We ran PET-OMat-S (machine-learned potential) on orthorhombic SrAuZn (Imma) and found that its V/N is 23 Å^3/atom.

We ran WC on rhombohedral LiAuH2 (R-3m) (+1.5% uniaxial strain along [0001]) and found that its V/N is 10 Å^3/atom.